## the reaction Ta((CH3)3CN)(N(CH3)2)(NH)* + H* → Ta((CH3)3CN)(NH)* + HN(CH3)2* on N-terminated ε-TaN(10-11)
r2SCAN+rVV10//rev-vdW-DF2 results
remark: the same calculation in rev-vdW-DF2 missed its lab check; the saddle is only one stage's, and another may be higher; DFT didn't follow the whole path
activation energy relative to the separately adsorbed reactants: 2.60 eV

## 3C-SiC, nearest-neighbor N_C–V_C pair, 3C, q = -1, Cs symmetry
r²SCAN results
mean N–Si distance (defect N to 3 Si neighbours): 1.796 Å
total spin magnetic moment: 0 μ_B

## the gas-phase protolysis Hf(CH3O)4 + N2H4 → Hf(NH2NH)(CH3O)3 + CH3OH
ωB97X-D3(BJ) results
S(products) − S(reactants) at 298 K and 1 bar: 11.3 J/(mol K)
zero-point energy correction to the reaction enthalpy: -1.7 kJ mol⁻¹

## sinoite (Si2N2O), nearest-neighbor C_N–V_N pair, energetically preferred configuration in each charge state
r²SCAN results
remark: the supercell may bias an open shell's anisotropy; not checked against measurements
dΔE_f/dε for (001) in-plane biaxial strain (positive in tension), q = -1, ε_F = 0 at the VBM: 88 meV/%
dE_f/dε (uniaxial stress ∥ [100], tensile ε > 0, q = -1, E_F = E_VBM): -5 meV/%

## H adatom on Ti-precovered, Al-terminated Al3Ti(110) (17.9 Ti/nm²), in-plane cell area 1.4 nm²
rev-vdW-DF2 results
remark: the surface itself rearranges; the program warned about an electronic state
Δφ on adsorption: -0.01 eV
wavenumber of the stiffest harmonic adsorbate mode: 1058 cm-1

## clean RuO2(110), ordered monolayer of the phosphonic acid C6H7O3P (R-PO(OH)2 → RPO3H* + H*, R = phenyl, H* on a surface anion), grafting density 2.55 molecules/nm², 1 per simulation cell
r2SCAN+rVV10 on rev-vdW-DF2 geometries results
remark: not checked against measurements; r2SCAN+rVV10's magnetism here may be an artefact; without spin, though the layer may be magnetic
SAM formation energy per molecule vs the unfunctionalized surface and gas-phase precursor (negative if exothermic): -4.10 eV

## gaseous ZrCl3(hmds), name: (bis(trimethylsilyl)amido)trichlorozirconium
binary-encounter-Bethe (BEB) theory on G0W0 levels//ωB97X-D3(BJ) results
remark: not checked against measurements
electron-impact total ionization cross section (TICS) at 10 eV: 0.0239 Å²
electron-impact total ionization cross section (TICS) at 12 eV: 0.793 Å²
electron-impact total ionization cross section (TICS) at 15 eV: 5.63 Å²
electron-impact total ionization cross section (TICS) at 20 eV: 16.0 Å²
electron-impact total ionization cross section (TICS) at 30 eV: 29.9 Å²
electron-impact total ionization cross section (TICS) at 50 eV: 40.4 Å²

## GaP, nearest-neighbor Si_Ga–V_Ga pair, charge 0, spin 1, about Cs symmetry, nucleus: P with 4 Ga at 2.36 to 2.39 Å, 3.85 Å from the atom with the most spin, mean of 2 alike
PBEsol on HSE06 geometries results
Voronoi atomic spin population ρ: 0.039 electrons

## amorphous phase of In-Ga-Zn-O with 2:1:2 cation stoichiometry, O atom (neighbours Ga at 1.88 Å (which has 4 O), In at 2.06 Å (4 O), In at 2.23 Å (6 O); 1.68 Å from the defect) at an O vacancy (charge +2; the missing O was bonded to 1 In, 1 Ga and 1 Zn; nearest metals Ga at 1.9 Å, Zn at 2.0 Å, In at 2.6 Å, Ga at 3.3 Å and Ga at 3.3 Å), spectrum broadened by 1 eV, photon energies calibrated using the experimental ZnO peak
r2SCAN with a full core hole results
remark: not checked against measurements; a learned potential made the glass; includes a lasting rearrangement of the glass
O K-edge XANES peak height (absolute cross section, peak 1 of 3): 1.04 Mb
peak absorption cross section at the oxygen K edge (2nd peak out of 3): 0.73 Mb
O K-edge absorption cross section at the 3rd of 3 peaks: 0.62 Mb

## ferroelectric orthorhombic (Pca2_1) Hf0.5Zr0.5O2 with 3.12% uncompensated oxygen vacancies (per O site), (111) epitaxial film, biaxial strain of 0%, alloy modelled by one Hf16Zr16O62 SQS, spatially uniform switching by oxygen transit through the metal planes, via Pbcm
r2SCAN+rVV10 results
mean anion displacement between the two polarization states, relative to the cations: 0.692 Å
average dynamical charge per anion along the switching path: -2.03 e

## CH3CHOH* → CH2CHOH* + H* on Pt(111)
rev-vdW-DF2 results
remark: not checked against measurements
reaction energy for separately adsorbed reactants and products: -0.17 eV

## gaseous Ir(hfac)(cod), name: (1,5-cyclooctadiene)(hexafluoroacetylacetonato)iridium
binary-encounter-Bethe (BEB) theory on G0W0 levels//ωB97X-D3(BJ) results
remark: not checked against measurements
maximum total electron-impact ionization cross section: 46.6 Å²
electron energy at the peak of the ionisation cross section: 84 eV

## ordered ZnSe0.25S0.75 (#215), Cu_i center, ordered alloy, elemental reference states for all atomic chemical potentials
rev-vdW-DF2 with HSE06 band edges results
remark: a lower state may be missing; not checked against measurements
midgap formation energy: 1.47 eV
lowest-formation-energy charge state at midgap: 1 e

## regular Si-Si bond near the SiO2/Si0.5Ge0.5(001) interface with Si0.5Ge0.5 strained to Si, 1.6 Å into the Si0.5Ge0.5 from interface 1, total charge 0, reaction: Si-Si + HCl → Si-Cl + H-Si
r2SCAN + transition-state theory with a kT/h prefactor results
remark: one path at one site in one model; more than one step, with one saddle converged; not checked against measurements
order of magnitude, log10(k/s⁻¹), of the forward rate with zero-point vibrational energy correction at 125 °C: -2.9
order of magnitude, log10(k/s⁻¹), of the forward rate with zero-point vibrational energy correction at 400 °C: 3.8
log10(k_rev/s⁻¹) with zero-point energy correction at 125 °C: 3.6
log10(k_rev/s⁻¹) with zero-point energy correction at 400 °C: 7.7

## Si(111) with every top Si atom bearing a single Br, etch step (*Si)3SiBr + Cl(g) → Si-Cl-Si, with the radical bridging the two atoms whose bond has parted (Cl• breaking the Si-Si back bond), surface area of 1.15 nm² per cell
r2SCAN+rVV10 results
remark: its electronic state is in doubt
new silicon–chlorine bond length in the product: 2.11 Å

## the gas-phase dissociative ionization e⁻ + WCl5(OSiMe3) → WCl4(OSiMe3)⁺ + Cl + 2 e⁻
B2GP-PLYP-D3(BJ)//ωB97X-D3(BJ) results
remark: not checked against measurements
0 K thermochemical limit for the reaction: 10.04 eV

## hydrogen interstitial (H_i) in amorphous Ga2O3
HISS + transition-state theory with r2SCAN prefactors results
remark: a learned potential made the glass; the activation energy is too high, to judge by measurements
standard deviation among samples of the activation energy of the defect diffusivity D, charge +1, 100 to 400 °C: 0.24 eV

## polar orthorhombic (Pca21) HfO2 with Lu on 6.25% of the cation sites and compensating vacancies on 1.56% of the O sites, (111) layer under equibiaxial strain of -2%, one Hf30Lu2O63 special quasi-random cell, domain-wall-free polarization reversal through the tetragonal phase
r²SCAN results
remark: the same calculation in r2SCAN+rVV10 missed its lab check; real films switch at far lower fields
ideal coercive field from the steepest point of the switching energy profile, forward: 12.7 MV/cm
intrinsic coercive field from the maximum slope of the switching path, backward: 11.5 MV/cm

## amorphous GaZnO_x (Ga/Zn = 1/2), O atom (of a hydroxyl; neighbours Ga at 1.94 Å (which has 5 O), Ga at 2.03 Å (6 O), Zn at 2.10 Å (4 O); H at 0.973 Å; 0.97 Å from the defect) at interstitial H (charge +1; as a hydroxyl; nearest metals Ga at 2.5 Å, Zn at 2.6 Å, Zn at 2.7 Å, Ga at 2.8 Å and Zn at 3.0 Å), spectrum broadened by 1 eV, photon energies calibrated using the experimental ZnO peak
r2SCAN with half a core hole results
remark: such values missed their lab check; a learned potential made the glass; includes a lasting rearrangement of the glass
oxygen K-edge XAS onset (0.25 Mb cross-section threshold): 534.48 eV
O K-edge XAS intensity-weighted average energy (IWAE, 528–548 eV): 540.72 eV
O K-edge XANES peak energy (peak 1 of 3): 536.9 eV
O K-edge photoabsorption peak location (no. 2 of 3): 541.2 eV
oxygen K-edge NEXAFS peak position (3rd peak out of 3): 543.6 eV

## C6H6 on Si-precovered (14.4 Si/nm²) Ru/Si-terminated CsCl-type RuSi(110), in-plane cell area 0.97 nm²
rev-vdW-DF2 results
remark: this method missed its lab check on clean surfaces; it binds differently on the clean surface
adsorption energy difference from the bare surface (positive if weaker): 0.21 eV

## amorphous SiO2 with an OH coverage of 4.1 nm⁻², etch step (*O)SiF3 + HF(g) + H2O(g) → *OH + H2O(g) + SiF4(g) (HF breaking the last Si-O back bond, with H2O as the proton's relay; once the site has reacted with 2 HF), Si site with initial d(Si–F) = 1.57, 1.57, 1.57 Å and d(Si–O) = 1.59 Å, 1.45 nm² supercell
HSE06-D3(BJ)//r2SCAN+rVV10 results
remark: r2SCAN+rVV10 missed its lab check on barriers; one patch of a glass that a learned potential made; one site of one small amorphous model; the surface is metastable, as it has a lower form
reverse barrier height referenced to the adsorbed products: 0.19 eV

## the reaction Si2H6* + Br* → SiH3SiH2* + HBr* on Mo/Si-terminated tetragonal MoSi2(110)
rev-vdW-DF2 results
remark: not checked against measurements; an adsorbate has partly split
reaction energy for separately adsorbed reactants and products: 0.95 eV

## amorphous phase of In-Ga-Zn-O with 2:3:1 cation stoichiometry, O atom (neighbours Zn at 1.98 Å (which has 5 O), In at 2.14 Å (6 O), In at 2.22 Å (4 O), In at 2.35 Å (6 O); 3.53 Å from the defect) at an O vacancy (charge 0; the missing O was bonded to 1 In, 1 Ga and 1 Zn; nearest metals In at 1.8 Å, Ga at 2.0 Å, Zn at 2.2 Å, In at 3.3 Å and In at 3.5 Å)
r²SCAN results
remark: not checked against measurements; a learned potential made the glass; includes a lasting rearrangement of the glass; with the core hole its sign may differ
initial-state O 1s binding energy relative to the average for oxygen in the defect-free film: -0.01 eV
defect-induced initial-state shift in the O 1s binding energy of the same atom: -0.50 eV

## amorphous In2O3, O atom (bonded to 4 In; 3.30 Å from the defect) at an O vacancy holding one H (charge +1; as H on metal; the missing O was bonded to 4 In; nearest metals In at 2.0 Å, In at 2.4 Å, In at 2.5 Å, In at 2.6 Å and In at 3.4 Å)
r²SCAN results
remark: not checked against measurements; a learned potential made the glass; without the cell's charged background, about 0.2 eV higher per unit of positive charge; with the core hole its sign may differ
initial-state O 1s binding energy relative to the average for oxygen in the defect-free film: 0.02 eV
defect-induced initial-state shift in the O 1s binding energy of the same atom: -0.06 eV